Computed values

Q: What does r²SCAN+rVV10 give for a Si atom (in SiH; bonded to H, and to 4 W of the surface) of the adsorbed product of the step SiH3* → SiH2* + H* (earlier: SiH4 dissociates at its bond to H) on clean W(110) (adsorption density 0.88 nm⁻²) (remark: the product may have lower forms)?
A: The r(Si-H) is 1.48 Å, the shortest adsorbate–surface Si–W distance is 2.47 Å, the longest Si–W(surf) bond length is 3.05 Å and the height above the topmost non-hydrogen atom of the adsorbate-free surface is 1.9 Å.